Simulation summary

At the r2SCAN-D4/SMD//B3LYP-D4 level, the aqueous cleavage of the Si-Si bond of SiH(NH2)2-SiH3 (a cluster model of silicon-rich nitride) by HF2⁻ (3 additional explicit water molecules, 1 M etchant, associative mechanism) (remark: this method missed its lab check) shows a relative Gibbs energy of the pre-reactive complex (25 °C, separated reactants as zero) of 23.3 kJ mol⁻¹, a free energy of intermediate 1 (adduct) at 25 °C with respect to the separated reactants of -35.5 kJ mol⁻¹, a ΔG‡(TS2) with respect to the separated reactants for Si–F bond formation at 25 °C of 20.3 kJ mol⁻¹, a free energy of intermediate 2 (an adduct) with respect to the isolated reactants at 25 °C of -13.4 kJ mol⁻¹, a Gibbs energy of the third transition state relative to the separated reactants (Si-Si breaks, 25 °C) of 14.3 kJ/mol and a ΔG(isolated reactants → IM3) at 25 °C (bond broken and new group on the center in IM3) of -29.9 kJ mol⁻¹.

According to TASK on r2SCAN+rVV10 geometries, a shorted capacitor of polar (Pca21) ZrO2 (111) between Al(111) electrodes (6 cation planes thick, fcc Al strained to fit the film, abrupt single-domain model, polarization counted from cubic fluorite) (remark: not checked against measurements) has an electric field across the film thickness (negative when opposing the polarisation) of 1.1 MV/cm.

According to RPBE on rescaled r2SCAN geometries, a free-standing (111) nanofilm (thickness 0.61 nm) of CoSi₂ (#225) (6 atomic planes, both sides ending in Si 0.77 Å above the adjacent Co plane as cut, ordered N overlayer adsorbed on the upper side at 8.2 atoms nm⁻², current in the [10-1] direction at 300 K) (remark: not checked against measurements) has a ballistic Landauer conductance per unit width at μ − E_F = -0.2 eV of 5.77 G₀/nm, a ballistic Landauer conductance per unit width at μ − E_F = -0.1 eV of 5.43 G₀/nm, a ballistic Landauer conductance per unit width at μ − E_F = +0.1 eV of 4.59 G₀/nm and a ballistic Landauer conductance per unit width at μ − E_F = +0.2 eV of 3.82 G₀/nm.

At the DFT-r2SCAN level, Ba on Zr's site in monoclinic ZrO2 (P21/c) (charge -2) (remark: such values missed their lab check; HSE06 may give another structure) shows an initial-state ΔBE(O 1s) w.r.t. perfect crystal (one atom at r = 2.4 Å from defect center, 3rd highest value of 3 site types at this r) of -0.89 eV, an O 1s BE(defective) − BE(pristine), initial state only, single atom, 2nd highest value of 3 kinds of site at 2.4 Å from the defect centre of -0.77 eV, an oxygen 1s initial-state core-level shift (CLS) in binding energy with respect to the pristine crystal, for the one atom with the highest value among 3 inequivalent types 2.4 Å from the center of the defect of -0.69 eV, an initial-state ΔBE(O 1s) vs. defect-free crystal (single atom at r = 2.5 Å from defect center) of -0.60 eV, an initial-state ΔE_B(O 1s) w.r.t. perfect crystal (avg. of 2 atoms at r = 2.6 Å from defect center, lower-valued of 2 site types at this r) of -0.77 eV and an initial-state O 1s core-level binding energy shift relative to the pristine crystal for an atom 2.6 Å from the defect center (higher value of 2 inequivalent site types at that distance) of -0.71 eV.

According to transition-state theory with Eckart tunneling on ωB97M-V//ωB97X-D3(BJ), the protolytic ligand substitution of TaCl₅(g) with (CH₃)₂NNH₂(g) that produces Ta(CH₃N(CH₃)NH)Cl₄(g) and releases HCl(g) (remark: this method missed its lab check on rates) has a log10 of the fraction of collisions leading to reaction at 100 °C (high-pressure limit) of -5.4, a log10 of the fraction of collisions leading to reaction at 200 °C (high-pressure limit) of -5.5, a log10 of the fraction of collisions leading to reaction at 300 °C (high-pressure limit) of -5.5 and a log10 of the fraction of collisions leading to reaction at 400 °C (high-pressure limit) of -5.5.

At the r2SCAN ΔSCF on HSE06 geometries level, the mean line of the regular O atoms inside the amorphous HfO2 in a stack of HfO₂/SiO₂ (IL)/Si(001) (remark: one small model of the interface; includes this model's interface dipole) shows a shift in oxygen 1s binding energy from the average for atoms inside the amorphous SiO₂ layer atop the channel of -1.40 eV.

According to ωB97M-V/C-PCM//B3LYP-D4, the aqueous oxidation of the Si-Si bond of SiH(SiH3)(OH)-SiH3 (a cluster model of silicon) by HO2⁻ (3 further explicit waters, etchant at 1 mol/L, multistep oxidation) (remark: this method missed its lab check) has a Gibbs free energy barrier at 25 °C (largest rise from the reactants or any preceding minimum) of 26.9 kJ mol⁻¹ and a log10 of the per-bond transition state theory rate in s⁻¹ at 25 °C in 1 M etchant of 8.1.

At the ωB97M-V//ωB97X-D3(BJ) level, the gas-phase dissociative ionization e⁻ + SnMe3Br → SnMe3⁺ + Br + 2 e⁻ (remark: not checked against measurements) shows a thermochemical reaction threshold ΔE(0 K) of 9.95 eV.

According to DFT-HSE06, the complex formed by a carbon vacancy and a carbon vacancy in 4H-SiC (#186) (4H polytype, charge +1, spin 1/2, on the hexagonal site of C and the quasi-cubic site of C, about Cs symmetry, nucleus: Si with 3 C at 1.87 to 1.91 Å and 1 Si at 2.62 Å, with the most spin, mean of 2 alike) has a net spin within the atom's Voronoi cell of 0.234 electrons, a l = 0 projected spin population in the atom's PAW sphere of 0.025 electrons, a PAW-sphere p spin population of the atom of 0.089 electrons and a d-orbital spin population in the atom's PAW sphere of 0.006 electrons.

At the r2SCAN-D4//ωB97X-D3(BJ) level, the gas-phase dissociative electron attachment e⁻ + StBu → (CH3)2CS⁻ + CH3 (parent molecule: tert-butanethiyl radical) (remark: not checked against measurements) shows a thermochemical reaction threshold ΔE(0 K) of 0.78 eV.

At the optB88-vdW//rev-vdW-DF2 level, Br loss from MoO₂Br₂* to give MoO₂Br* and Br* on the Si-terminated (112) facet of tetragonal-phase MoSi₂ already carrying 12.1 O adatoms per nm² (simulation cell of 1.24 nm² in the surface plane) (remark: the same calculation in rev-vdW-DF2 missed its lab check on clean surfaces' barriers; the layer has a lower arrangement that the search missed; the surface itself rearranges; the layer rearranges into a higher form than its reference, and a lower one may exist; may include a further rebuilding of the surface) shows a TS energy vs. gas-phase reactant of 0.31 eV.

According to DFT-HSE06, an O vacancy in the interfacial region of orthorhombic Hf₀.₅Zr₀.₅O₂(100) on amorphous SiO₂ (5.9 Å into the orthorhombic Hf0.5Zr0.5O2 from interface 1, total charge +1, reaction: H in the O vacancy → the vacancy + H on a nearby anion) (remark: one path at one site in one model; not checked against measurements) has a forward activation energy of 2.81 eV, a reverse activation energy of 0.08 eV and a reaction energy (negative = exothermic) of 2.73 eV.

According to r2SCAN-D4//ωB97X-D3(BJ), the gas-phase ion-pair formation e⁻ + Mo(O2CH)2 → Mo(O2CH)⁺ + O2CH⁻ + e⁻ (remark: not checked against measurements) has a thermochemical reaction threshold ΔE(0 K) of 8.75 eV.

At the DFT-HSE06 level, the complex formed by an indium vacancy and the hydrogen interstitial in InGaZnO₄ (#10) (Ga and Zn ordered in rows, charge -1, spin 1/2, on the In site with 6 O at a mean 2.19 Å, about Cs symmetry, nucleus: Ga with 5 O at 1.87 to 2.17 Å, 4.8 Å from the atom with the most spin, mean of 2 alike) (remark: the isotropic part lacks core polarization) shows an isotropic hf interaction constant a of ⁶⁹Ga of -3.09 MHz and a Ga-69 dipolar hyperfine constant A_dip (A∥ = A_iso + 2A_dip) of 0.21 MHz.

According to ωB97M-V//PBE0-D3(BJ), the gas-phase reaction WOF4 + H2 → W(O)HF3 + HF (remark: not checked against measurements) has an enthalpy of activation at 298 K (one step, relative to separated reactants) of 163.7 kJ mol⁻¹, a single-step activation free energy from separated reactants at 298 K and 1 bar of 196 kJ mol⁻¹, a single-step activation free energy from separated reactants at 500 K and 1 bar of 220 kJ mol⁻¹ and a single-step activation free energy from separated reactants at 700 K and 1 bar of 244 kJ mol⁻¹.

According to rev-vdW-DF2 on r2SCAN+rVV10 geometries, one HCl molecule in amorphous SiO₂ network (remark: not checked against measurements; a learned potential made the glass) has a dissolution energy at the most favourable site (referenced to the free gas, negative for binding, 5-cell median) of -0.38 eV.